Q: What does r²SCAN+rVV10 with HSE06 band edges give for MgMoTeO6 [P21212]?
A: The p type limit above valence band is 1.32 eV and the n type limit below conduction band is 0.80 eV.

Task: estimate the r2SCAN result for Al2Zr3O (111) [P4_132, cubic] (Zr3O3-terminated, with 3 Zr beneath and, on the other side, terminated by 3 Zr, with 3 Al beneath).
Answer: mean surface energy 1.86 J/m² and mean tensile surface stress averaged over directions 1.7 N/m

Q: What does HSE06 give for Ge on In's site next to N on O's site in bixbyite In2O3 [Ia-3]?
A: The metastable transition level above valence band (+1/0) is 1.56 eV and the metastable transition level below conduction band (+1/0) is 1.04 eV.

Q: What does r²SCAN with HSE06 band edges give for a Cl_{O} center in Zr3SiO8 [I-42m, tetragonal] (8i Wyckoff site with reduced coordinates (0.2, 0.2, 0.42)) (remark: further charges may be stable)?
A: The emission width at 300 K (hole capture at charge 0) is 0.60 eV.